MoCo3Al2 (space group P4/mmm), (101) surface, 5.2 Å film | LDA (remark: doubtful: it includes the strain energy of another functional's geometry) | surface formation energy 3.14 J/m^2
(101) Zr₃Ti₂Ag surface (space group P4/mmm), t_film = 11.9 Å | r2SCAN | density of states N(E) averaged over approximately EF ± 0.2 eV 1.013 states/eV per atom
Ac₂CoSnO₆ (space group C2/m), neutral oxygen vacancy (V_O) (5-fold site), 30-atom host supercell, chemical potentials taken from the elemental phases | r2SCAN (remark: not the ground state) | formation energy 4.72 eV
La₂ScPt₃Si₄ (space group P4̄m2), neutral scandium-on-platinum antisite defect (Sc_Pt) (4-fold site), 30-atom host supercell, chemical potentials taken from the elemental phases | mBEEF (remark: doubtful: it includes the strain energy of another functional's geometry) | formation energy 1.68 eV
BaMoO₃ (space group P6₃/mmc), scandium substitutional on molybdenum (Sc_Mo), site fraction 1/8 | r2SCAN | substitutional energy -4.34 eV
KFeF₃ (space group Pm3̄m) | PBEsol+DMFT | largest lasting magnetic moment of any d shell in the paramagnetic regime 3.912 μB | largest equal-time local magnetic moment of any d shell 3.922 μB
FeCo₆Ge (space group P6̄m2) | PBEsol+DMFT | largest lasting magnetic moment of any d shell in the paramagnetic regime 1.762 μB | largest equal-time local magnetic moment of any d shell 2.391 μB
Cd₂₅Fe₂S₂₇ (space group I4mm), mid pair | HSE06 | net μ_spin per cell 8 μB | largest atomic spin magnetic moment 3.578 μB
palmierite-type Ba₃Nb₂O₈, yttrium substitutional on niobium (Y_Nb), site fraction 1/4 | PBEsol | unit-cell edge length a 5.992 angstrom | cell length c 21.59 angstrom | mean dopant-site bond length (CN = 4) 2.075 angstrom | volumetric strain based on volume per atom 1.340 %
HfZrVS₆ (space group Cm) | HSE06+D3(BJ) (remark: doubtful: it includes the strain energy of another functional's geometry) | formation energy from the elements -1.58 eV per atom
FeCo₅Al₆ (space group Cmmm), neutral iron-on-cobalt antisite defect (Fe_Co) (site 2 of 3), periodic cell with 36 atoms | r2SCAN | density of states N(E) averaged over approximately EF ± 0.4 eV 0.370 states/eV per atom
(101) Hf₂Sn surface (space group I4/mcm), t_film = 12.9 Å | PBEsol | surface formation energy 1.65 J/m^2